First-principles data

r²SCAN+rVV10 gives amorphous Ti39Ta37Zr24 oxide (remark: a learned potential made the glass) a density ρ of 5.925 g/cm^3, a Young's modulus (Y) of 105 GPa, a mean coordination of the cations of 5.88, an average bond length of 2.001 angstrom and a formation energy per atom of -3.25 eV/atom.